* Hg5S3Se2 (Cm), +2.4% uniaxial strain along [010]: r2SCAN strain energy E_s 1.915 meV/atom, uniaxial stress σ (positive in tension) 0.960 GPa
* Tl4MnSnF12 (R-3m), at 6 GPa: HSE06 largest single-site spin moment (m_max) 2.845 Bohr magnetons
* La3CuTiS7 (P63): sX-LDA computed min. direct gap 2.472 eV
* Ni4Mo3WSe16 (C2): vdW-DF-cx computed VBM–CBM gap 0.00 eV
* V2CoSn (Immm), on the lattice of V2CoGa: r2SCAN mean NN distance 2.476 Å, Sn-site bond length averaged over the 14 nearest neighbours 2.693 Å
* Zr3TiO (Pm-3m): N12 formation energy -1.11 eV/atom
* CaPbTe2 (P4/mmm): r2SCAN bulk elastic modulus 41 GPa
* C3H9ClSi (P21/m): LDA (remark: doubtful) hole effective mass m_h* harmonically averaged over directions 2.056 m₀